Computed values

| Compound | Space group | Case | Functional | Remark | Surface energy [J/m2] |
|---|---|---|---|---|---|
| Br2Cl4Rb2Ti | I4/mmm | (100) surface plane, 7.1 Å thick layer | HSE06 | - | 0.07 |
| IrRh4Al5 | P4/mmm | (110) surface, 8.4 Å film | r2SCAN+D3(BJ)+SOC | doubtful: it includes the strain energy of another functional's geometry | 2.50 |
| AlZnZr2 | I4/mmm | (100) surface plane, 6.4 Å thick layer | PBEsol | - | 1.74 |
| AlB2-type TiB2 | P6/mmm | (10-11) surface, 6.1 Å film | PBEsol | - | 3.48 |
| Au2PdTi | Pmmn | (100) surface plane, 7.0 Å thick layer | r2SCAN | - | 1.39 |
| PdS | P63/mmc | (11-20) surface, 7.2 Å film | PET-OMAD-S (machine-learned potential) | - | 0.59 |
| Cu3Ga2Sc | P6_3/mmc | (10-10) surface plane, 10.7 Å thick layer | PBEsol | - | 1.62 |
| BaCs2I4 | C2/m | (001) surface plane, 9.3 Å thick layer | HSE12 | doubtful: it includes the strain energy of another functional's geometry | 0.09 |
| Ga4Ni3Sr3 | R3m | (11-20) surface plane, 15.4 Å thick layer | r2SCAN | - | 1.06 |
| Be2Hf | P6/mmm | (11-20) surface plane, 7.5 Å thick layer | HSE06 | doubtful: it includes the strain energy of another functional's geometry | 2.77 |
| CuLaO3 | P2_1/c | (100) surface plane, 12.8 Å thick layer | PBEsol+U+D3(BJ) | doubtful: it includes the strain energy of another functional's geometry | 1.03 |
| Ge4Ta3Zr2 | P2_1/c | (010) surface plane, 10.4 Å thick layer | r2SCAN | - | 2.22 |
| AgInNi2 | P-3m1 | (10-10) surface plane, 14.6 Å thick layer | PET-OMat-S (machine-learned potential) | doubtful: the cells may differ in a second way, such as a distortion that only some of them made, so their differences needn't come from the stated change | 1.15 |
| MgGa2 | P63/mmc | (0001) surface, 6.8 Å film | PET-OMAD-S (machine-learned potential) | doubtful: the cells may differ in a second way, such as a distortion that only some of them made, so their differences needn't come from the stated change | 1.28 |
| CaIrSn3 | I4mm | (100) surface plane, 4.7 Å thick layer | LDA | doubtful: it includes the strain energy of another functional's geometry | 0.86 |
| Mg2Pd4Sc3 | P-3m1 | (10-10) surface plane, 7.9 Å thick layer | WC | doubtful: it includes the strain energy of another functional's geometry | 1.40 |
| Ni2Sn3 | R-3c | (0001) surface plane, 10.9 Å thick layer | MACE-MPA-0 (machine-learned potential) | - | 1.03 |
| CoMnNi2Pt2 | P2/m | (001) surface plane, 12.7 Å thick layer | r2SCAN | - | 1.37 |
| YSc3Ni4 | R-3m | (10-10) surface, 6.4 Å film | GAM | doubtful: it includes the strain energy of another functional's geometry | 1.70 |
| NbPdZn2 | P4/mmm | (110) surface, 6.1 Å film | r2SCAN | - | 1.80 |
| MgNiRh2 | I-4m2 | (100) surface plane, 5.6 Å thick layer | PBEsol | - | 2.08 |
| In3NP2 | Cmc21 | (110) surface, 7.7 Å film | N12 | doubtful: it includes the strain energy of another functional's geometry | 0.52 |
| Al6Ni5Pt | Cmmm | (010) surface plane, 18.5 Å thick layer | PET-OMat-S (machine-learned potential) | - | 1.54 |
| Cs5AgBr4 | I4/mmm | (110) surface, 14.5 Å film | PBEsol | - | 0.09 |